First-principles data

According to r2SCAN+rVV10, ZnAlSbTe (space group Pmn21, No. 31) has a heat of formation of -0.38 eV atom⁻¹. At the DFT (r2SCAN) level, ZnGaPS (space group R3m, No. 160) shows a heat of formation of -0.73 eV atom⁻¹.